DFT results

Compound  Method  Remark  Shortest Ta–N bond length between adsorbate and surface [Å]  Nearest-neighbour distance from adsorbate Ta to surface Ta [Å]  Shortest C–Ta bond length between adsorbate and surface [Å]  Shortest H–Ta bond length between adsorbate and surface [Å]  Shortest Cl–Ta bond length between adsorbate and surface [Å]  Longest Ta-C bond length in the adsorbate [Å]
Ta(CH3)3Cl2(ads) on nitrogen-terminated ε-TaN(10-11)  rev-vdW-DF2  some starts fell apart, so it may be short-lived  2.18  2.94  2.34  2.12  2.43  2.30